First-principles data

| Crystal | Space group | System | Functional | Remark | Result |
|---|---|---|---|---|---|
| GaSe₂ | P1̄ | two-dimensional (2D) nanosheet, N = 4 layers | HISS | - | electron affinity 3.83 eV |
| BaCa₂Mg | P4mm | (110) facet, 5.8-Å-thick slab | DFT-HSE06 | - | computed band gap 0.00 eV |
| MgWSe₄ | P2/c | - | DFT-PBEsol | - | density of states within about 0.4 eV of the Fermi level 0.304 states/eV per atom |
| FeGeOS | P2₁2₁2₁ | (010) facet, 7.2-Å-thick slab | DFT-HSE06 | doubtful: it includes the strain energy of another functional's geometry | surface energy 0.14 J/m2 |